DFT results

| Compound | Space group | Theory | Theoretical VBM–CBM gap [eV] |
|---|---|---|---|
| Mn3AlC | Pm-3m | r²SCAN | 0.00 |
| ZrPtSi2 | Pmma | GGA-PBE | 0.00 |